TmB₂C₂ (P4/mbm) / r²SCAN / volume-normalized absorption cross section of a small nanosphere in water (400–700 nm): 26 μm²/μm³ / volume-normalized absorption cross section of a small nanosphere in water (700–1350 nm): 15 μm²/μm³
InNb₄Te₄Se₄ (R3m) / r2SCAN+rVV10 / ΔEf: -0.76 eV/atom
LaOS (I4/mmm) / r²SCAN / hole eff. mass (ab plane): 1.0 m_0 / hole eff. mass (c direction): 1.1 m_0
ordered Mg₀.₈Zn₀.₂O (C2/m) / r2SCAN shifted to the HSE06 gap / refractive index n (λ → ∞): 1.75 / high-frequency dielectric constant ε∞: 3.07 / refractive index at a wavelength of 589 nm: 1.77 / long-wavelength birefringence: 0.002 / optical birefringence at 589 nm: 0.002 / Abbe number: 57
Rb₃FeS₃ (Cmce) / r2SCAN+rVV10 / mean Bader charge on rubidium atoms: 0.80 e / mean Bader charge on iron atoms: 1.17 e / mean Bader charge on sulfur atoms: -1.19 e
Sc3Ta3Ru10B4 (Amm2) / r²SCAN / ρλ figure of merit along the worst transport axis: 23.7 ×10⁻¹⁶ Ω m²
Ta₉Te₈ (P1) / r²SCAN / ΔEf: -0.29 eV/atom
RbEuO2 (R-3m) / r²SCAN / 2p orbital population per O atom (occupied states): 5.0 / O 2p-band center vs. VBM (occupied states): -2.25 eV
C₁₅H₁₇Cl₂NO₂ (P1̄) / r2SCAN+rVV10 shifted to the HSE06 gap / refractive index at 589 nm approximately along c*: 1.56 / refractive index n at 32° from [010] (λ = 589 nm): 1.80 / refractive index at 589 nm in a direction 18° from the a axis: 1.81
ErV₂Al₂₀ (Fd3̄m) / r²SCAN / EFG tensor eigenvalue Vzz for Er: 0.00 ×10²¹ V/m² / EFG tensor eigenvalue Vzz for V: -2.44 ×10²¹ V/m² / EFG asymmetry parameter η at the V site: 0.00 / V NQCC (absolute value): 3.06 MHz / highest nuclear quadrupole resonance frequency of vanadium: 0.656 MHz
PdAu3F9 (Cc) / HSE / theoretical energy band gap: 0.28 eV
Sr₈Mg (I4/mmm) / r²SCAN / nearest-neighbour bond length d(Sr–Mg): 4.02 Å / nearest-neighbour Sr–Sr distance: 4.02 Å
LiTaF₆ (R3̄) / r²SCAN / modulus of rigidity: 19.1 GPa / Young modulus: 38.0 GPa / ν: 0.00 / volumetric mass density: 4.71 g/cc / bulk modulus: 9.7 GPa / universal anisotropy factor AU: 1.9
La₃N₂S (P3̄m1) / r²SCAN / S NQCC (absolute value): 1.23 MHz / highest nuclear quadrupole resonance frequency of sulfur: 0.614 MHz
Mn4GaAl3 (Pmmm) / r²SCAN / ρλ figure of merit along the worst transport axis: 29.6 ×10⁻¹⁶ Ω m²
Y₂Ni₃Ge₂ (C2/m) / r²SCAN / average interband ε₂ between 800 and 2500 nm: 32